Calculated properties

Within RPBE, an ordered alloy with Ca on 1 of 8 Al sites in AlN (P63mc) (wurtzite structure, neutral Al7CaN8 cell of symmetry Cm, in tension along [0001], other stresses relaxed) (remark: not checked against measurements; the cell distorts with no load, and only one orientation of that was followed; earlier instabilities weren't tested) is found to have a relative change in theoretical tensile strength σ_th vs. the pure host of -31.0 %.